DFT results

Task: estimate the r2SCAN+rVV10 result for an m-ZrO₂ (1̄11) slab in vacuum (P21/c, 6 cation layers) (bare, doped with 1 Ge for Zr per 44 Å² cell, dopants in the middle layers) (remark: not checked against measurements).
Answer: mean effective coordination number of Ge 5.6, mean bond length of Ge 1.922 Å, mean Bader charge of Ge 2.50 e and mean change in the bond vectors far from the dopants 0.06 Å